Computed values

When As(Te) (site 1 of 6) in Mo3S2Te6Ti (P3m1) (1 in every 24 substituted) is calculated with r2SCAN+rVV10, the cell parameter a is 3.461 Å, the cell parameter along the c axis is 27.40 Å, the average of the 3 shortest interatomic distances from the doping site is 2.509 Å and the volume change per atom is -0.930 %. We ran PBEsol on CCrMnSc2Si2 (Cm) and found that its cell parameter a is 10.20 Å, its cell parameter along the b axis is 3.489 Å, its cell parameter along the c axis is 6.585 Å, its crystallographic density Dx is 4.583 g/cc, its average nearest-neighbour interatomic distance is 2.118 Å and its mean Mn NN distance is 1.819 Å. When Al(In) (12-fold site) in CoHfIn5 (P4/mmm) (1 in every 20 substituted) is calculated with r2SCAN, the cell parameter a is 4.448 Å, the cell parameter along the c axis is 7.229 Å, the average of the 12 shortest interatomic distances from the doping site is 3.077 Å and the volume change per atom is -1.216 %. When P(Se) in S2Sc2Se (Immm) (1 in every 7 substituted) is calculated with r2SCAN, the cell parameter a is 3.763 Å, the cell parameter along the b axis is 5.112 Å, the cell parameter along the c axis is 11.80 Å, the average of the 4 shortest interatomic distances from the doping site is 2.687 Å and the volume change per atom is -0.508 %.